{"compound": "3-layer stack of BN in Ab Ca Ac stacking", "system": "registry given bottom first, anions in caps", "method": "r²SCAN+rVV10", "interlayer spacing between layers 1 and 2 from the bottom (nearest atomic planes) [Å]": 3.278, "interlayer spacing between layers 2 and 3 from the bottom (nearest atomic planes) [Å]": 3.288}
{"compound": "AbA/CaC/AcA/CaC-stacked 4-layer WSe2", "system": "registry given bottom first, anions in caps", "method": "DFT-LDA", "remark": "not checked against measurements", "interlayer spacing between layers 1 and 2 from the bottom (nearest atomic planes) [Å]": 3.085, "interlayer spacing between layers 2 and 3 from the bottom (nearest atomic planes) [Å]": 3.074, "interlayer spacing between layers 3 and 4 from the bottom (nearest atomic planes) [Å]": 3.067}
{"compound": "5-layer stack of WS2 in AbA BcB AbA BcB CaC stacking", "system": "registry given bottom first, anions in caps", "method": "rev-vdW-DF2", "remark": "not checked against measurements", "interlayer spacing between layers 1 and 2 from the bottom (nearest atomic planes) [Å]": 3.051, "interlayer spacing between layers 2 and 3 from the bottom (nearest atomic planes) [Å]": 3.050, "interlayer spacing between layers 3 and 4 from the bottom (nearest atomic planes) [Å]": 3.050, "interlayer spacing between layers 4 and 5 from the bottom (nearest atomic planes) [Å]": 3.051}
{"compound": "MoS2 (4 layers, stacking AbA/BaB/AbA/BaB)", "system": "registry given bottom first, anions in caps", "method": "r²SCAN+rVV10", "interlayer spacing between layers 1 and 2 from the bottom (nearest atomic planes) [Å]": 3.116, "interlayer spacing between layers 2 and 3 from the bottom (nearest atomic planes) [Å]": 3.109, "interlayer spacing between layers 3 and 4 from the bottom (nearest atomic planes) [Å]": 3.116}